Simulation summary

PET-OMAD-S (machine-learned potential) predicts that Ba₃ZrTi₂O₉ (Amm2, #38) ((001) in-plane biaxial strain of +1%) has a volume of 13.4 Å³/atom.

PBEsol+D3(BJ) gives Ga5AlP6 (C222) (-2.4% biaxial strain in the (001) plane) a volume of 19.6 Å³/atom.

DFT (LDA) predicts that CuAu-ordered Ga₀.₅Al₀.₅As has a calculated smallest direct gap of 1.044 eV.

DFT (PBE) predicts that a sheet of GaSBr has an electron affinity of 4.75 eV.

DFT (PBE) predicts that ordered Mg₀.₇₅Cd₀.₂₅O (C2/m, #12) has a calculated smallest direct gap of 2.584 eV.

DFT (PBEsol) gives TaTiSi₂ (Cmmm, #65) ((010) biaxial strain, ε∥ = +1.6%, ε⊥ = 0) a calculated band gap of 0.00 eV.

PBE+D3(BJ) predicts that TeSe₁₁ (C2, #5) ((001) in-plane biaxial strain of +2.4%) has a calculated band gap of 0.54 eV.

DFT (r2SCAN) predicts that HfZr₃Ti₂N₆ (Amm2, #38) ((001) biaxial strain, ε∥ = +3%, ε⊥ = 0) has a density of states within about 0.4 eV of the Fermi level of 0.391 states/eV per atom, an energy relative to the unstrained cell of 38.46 meV/atom and a mean in-plane stress, positive in tension of 17.24 GPa.

PBEsol+SOC gives HfZr₂TiSi₈ (Amm2, #38) (remark: doubtful: it includes the strain energy of another functional's geometry) a formation energy of -0.70 eV/atom.

optB88-vdW predicts that YInAlN₃ (P3m1, #156) has a shear modulus (Hill average) of 71.87 GPa, a Young's modulus (Hill average) of 189.6 GPa, an elastic constant C11 of 287.7 GPa, an elastic constant C12 of 147.6 GPa and an elastic constant C13 of 84.64 GPa.

vdW-DF-C09 gives Sn₃PbGe₄Si₄ (Cm, #8) (uniaxially strained by +1% along [010], zero transverse strain) a density of states within about 0.4 eV of the Fermi level of 0.060 states/eV per atom.

GW (G₀W₀@PBE) gives 3R-molybdenum disulfide (under 1.5 GPa pressure) a calculated band gap of 1.01 eV.